Simulation summary

## ordered InAs0.25P0.75 in #215, silicon substitutional on phosphorus (Si(P)), atomically ordered alloy
DD-RSH-CAM results
distance from the Si atom to its nearest neighbour, In (charge 0): 2.56 Å
displacement of the Si atom from the lattice site (charge 0): 0.07 Å